DFT results

1. trigonal Bi₂Mg₃(10-11) surface, terminated by Mg over Bi, from the bulk band edges: r2SCAN+rVV10 electron affinity 3.4 eV
2. Ge₃Se₂Te(11-20) surface [P3m1], terminated by Ge3Se2Te over Ge3Se2Te, from the bulk band edges: hybrid DFT (HSE06) electron affinity 4.0 eV
3. AgBiF₄(001) surface [P4/mmm], terminated by a half layer of Ag over 2 F, from the bulk band edges: hybrid DFT (HSE06) electron affinity 2.1 eV
4. Ba₂O₅Sc₂(110) surface [Pbam], terminated by O over BaSc, from the bulk band edges: hybrid DFT (HSE06) electron affinity 0.9 eV
5. K₂PtTe₂(010) surface [Immm], terminated by Te over K₂Pt, from the bulk band edges: r2SCAN+rVV10 electron affinity 3.9 eV
6. Bi₂F₁₂Zn(010) surface [P-1], terminated by a half layer of F over Bi, a half layer of F and Zn, from the bulk band edges: r2SCAN+rVV10 electron affinity 8.3 eV
7. F₆RuSr(1-10) surface [P-1], terminated by F over F and F, from the bulk band edges: hybrid DFT (HSE06) electron affinity 6.0 eV
8. Sr5In2P6 [Pbam], (010) surface, ending in half a plane of Sr over Sr and P, from the bulk band edges: r2SCAN+rVV10 electron affinity 1.9 eV
9. calcite-type BGaO₃(10-11) surface, terminated by a half layer of BO over O, from the bulk band edges: DFT (r2SCAN) electron affinity 3.2 eV
10. NdP3O9 [C2221], (010) surface, ending in 2 O over 2 P, from the bulk band edges: DFT (r2SCAN) (remark: 4f levels left out) electron affinity 4.2 eV
11. BaMg2O3 [Immm], (011) surface, ending in half a plane of Ba over O, from the bulk band edges: hybrid DFT (HSE06) electron affinity -0.6 eV
12. Au3SnP7 [P21/m], (100) surface, ending in Au2Sn over 2 P, from the bulk band edges: DFT (r2SCAN) electron affinity 4.7 eV